Calculations on LuScZnIn (I4/mmm, #139) with rev-vdW-DF2 yield an average DOS within approximately ±0.4 eV of the Fermi level of 0.675 states/eV per atom. Calculations on B20 PtAl (P213) with HSE06 yield an average DOS within approximately ±0.4 eV of the Fermi level of 0.178 states/eV per atom. Calculations on CaMgInZn₂ (F222, #22) with rMS-RPBEl yield an average DOS within approximately ±0.4 eV of the Fermi level of 0.464 states/eV per atom and an alloy formation enthalpy from the I4/mmm parent compounds CaMg₂Zn₂ and CaIn₂Zn₂ of -36.92 meV per atom. With mBEEF, we obtain for HfSc₃Ta₄Ga₄ (I4mm, #107) (-4.5% uniaxial strain along [100], other dimensions held) an average DOS within approximately ±0.4 eV of the Fermi level of 0.733 states/eV per atom. With r2SCAN, we obtain for Y₆Pd₂LiAg₃ (I4mm, #107) an average DOS within approximately ±0.4 eV of the Fermi level of 0.687 states/eV per atom. Calculations on BaAg2As4 (Fddd) (on the lattice of BaAg2P4) with HSE06 yield an average DOS within approximately ±0.4 eV of the Fermi level of 0.047 states/eV per atom. Calculations on In₄Ga₃N₂As₅ (R3m, #160) with PBEsol yield an average DOS within approximately ±0.4 eV of the Fermi level of 0.159 states/eV per atom. With HSE06, we obtain for AuNa₃ (I4/mmm, #139) an average DOS within approximately ±0.4 eV of the Fermi level of 0.266 states/eV per atom. With PBEsol, we obtain for Sr₂LaAl₉ (R-3m, #166) (on the lattice of Ca2LaAl9) an average DOS within approximately ±0.4 eV of the Fermi level of 0.455 states/eV per atom. Calculations on ordered Ta₀.₅Nb₀.₅PtPd₄ (C2/m, #12) (+4.5% uniaxial strain along [100]) with LDA yield an average DOS within approximately ±0.4 eV of the Fermi level of 0.655 states/eV per atom. Calculations on WC-type molybdenum phosphide with HISS yield an average DOS within approximately ±0.4 eV of the Fermi level of 0.293 states/eV per atom. Calculations on HfTi4NbN6 (P4/mmm) with HISS yield an average DOS within approximately ±0.4 eV of the Fermi level of 0.329 states/eV per atom. Calculations on Ge3As4 (P63/m) with rMGGAC yield an average DOS within approximately ±0.4 eV of the Fermi level of 0.189 states/eV per atom. Calculations on ordered Ta₀.₂₅Nb₀.₇₅Cr₂ (P-4m2, #115) with PBEsol yield an average DOS within approximately ±0.4 eV of the Fermi level of 1.110 states/eV per atom, a Hill shear modulus of 71.42 GPa, an E_VRH of 195.7 GPa, a maximum phonon frequency at Γ (simulation cell) of 417.6 cm-1, an alloy formation enthalpy from the Fd-3m parent compounds TaCr₂ and NbCr₂ of -0.232 meV per atom and a ν (Hill average) of 0.370. Calculations on Fe₃GaSi₂ (P6/mmm, #191) (-0.8% biaxial strain in the (0001) plane) with r2SCAN yield an average DOS within approximately ±0.4 eV of the Fermi level of 0.340 states/eV per atom, a maximum phonon frequency at Γ (simulation cell) of 458.1 cm-1, a max. atomic spin moment m_s of 1.993 Bohr magnetons, a ΔE vs. the undeformed cell of 1.813 meV per atom and a mean in-plane stress σ_∥ (positive = tensile) of -2.967 GPa. With PBEsol, we obtain for ZrTi₂Co₆Ge₃ (Immm, #71) an average DOS within approximately ±0.4 eV of the Fermi level of 0.544 states/eV per atom, a spin polarization P close to the Fermi level of -7.71 %, a Hill shear modulus of 80.73 GPa, an E_VRH of 213.5 GPa, a maximum phonon frequency at Γ (simulation cell) of 283.6 cm-1 and a max. atomic spin moment m_s of 1.018 Bohr magnetons. With r2SCAN, we obtain for Ti4MoWAl6 (C2/m) (-0.8% uniaxial strain along [010]) an average DOS within approximately ±0.4 eV of the Fermi level of 0.594 states/eV per atom, a ΔE vs. the undeformed cell of 0.422 meV per atom and an applied uniaxial stress (σ > 0 for tension) of -0.986 GPa. Calculations on magnetite (Fe3O4) (Fd-3m) with PBEsol+SOC yield an average DOS within approximately ±0.4 eV of the Fermi level of 1.093 states/eV per atom, a max. atomic spin moment m_s of 3.749 Bohr magnetons and a magnitude of the largest atomic orbital magnetic moment of 0.057 Bohr magnetons. In the lab, Fe3O4 (Fd-3m) shows an ordered moment of 3.6 μB (single crystal, for Fe, 298 K, B (octahedral) site, possibly 1.2% Ti, room temperature uncertain). With LDA (VWN), we obtain for MnCu (P4/mmm, #123) (on the lattice of MnPd) an average DOS within approximately ±0.4 eV of the Fermi level of 0.769 states/eV per atom and a max. atomic spin moment m_s of 3.648 Bohr magnetons. With HISS, we obtain for Sc₆Bi₂SbS₃ (C2/m, #12) (+1.6% uniaxial strain along [010], other dimensions held) an average DOS within approximately ±0.4 eV of the Fermi level of 0.363 states/eV per atom, a ΔE vs. the undeformed cell of 2.445 meV per atom and an applied uniaxial stress (σ > 0 for tension) of 2.187 GPa. With r2SCAN, we obtain for Ni₈Al₃C (P422, #89) an average DOS within approximately ±0.4 eV of the Fermi level of 0.643 states/eV per atom. Calculations on RuMoSi₄C₆ (P3m1, #156) with r2SCAN yield an average DOS within approximately ±0.4 eV of the Fermi level of 0.254 states/eV per atom. With rev-vdW-DF2, we obtain for TiSn₃Se₈ (P2/m, #10) (+2.4% uniaxial strain along [100]) an average DOS within approximately ±0.4 eV of the Fermi level of 0.342 states/eV per atom, a ΔE vs. the undeformed cell of 3.647 meV per atom and an applied uniaxial stress (σ > 0 for tension) of 1.887 GPa. Calculations on Ti10CdIn (C2/m) with optPBE-vdW yield an average DOS within approximately ±0.4 eV of the Fermi level of 1.389 states/eV per atom. With WC, we obtain for Ir₃Si (I4/mcm, #140) an average DOS within approximately ±0.4 eV of the Fermi level of 0.599 states/eV per atom. Calculations on IrRh₂Te₃S₆ (C2/m, #12) with optB86b-vdW yield an average DOS within approximately ±0.4 eV of the Fermi level of 0.316 states/eV per atom. Calculations on TaTi3S4Se4 (P3m1) (on the lattice of TaMo3S4Se4) with LDA yield an average DOS within approximately ±0.4 eV of the Fermi level of 0.550 states/eV per atom. Calculations on W2SiC (Imm2) with AM05 yield an average DOS within approximately ±0.4 eV of the Fermi level of 0.284 states/eV per atom. Calculations on ordered Hf₀.₅Ti₀.₅VGe (I4mm, #107) with r2SCAN+rVV10 yield an average DOS within approximately ±0.4 eV of the Fermi level of 0.534 states/eV per atom. With PBEsol, we obtain for SnPbC3Si3 (Pm) an average DOS within approximately ±0.4 eV of the Fermi level of 0.265 states/eV per atom and a maximum phonon frequency at Γ (simulation cell) of 892.3 cm-1. With PBEsol, we obtain for Fe₃Ni₃Ga₂ (Fmmm, #69) (remark: doubtful: it relaxed to a cell whose proportions differ from the given one's by over 8%) an average DOS within approximately ±0.4 eV of the Fermi level of 0.893 states/eV per atom, a spin polarization P close to the Fermi level of -60.53 %, a Hill shear modulus of 67.41 GPa, an E_VRH of 181.3 GPa, a maximum phonon frequency at Γ (simulation cell) of 301.2 cm-1 and a max. atomic spin moment m_s of 2.469 Bohr magnetons. With optB86b-vdW, we obtain for Y₆NbS₁₂ (R-3, #148) an average DOS within approximately ±0.4 eV of the Fermi level of 0.508 states/eV per atom.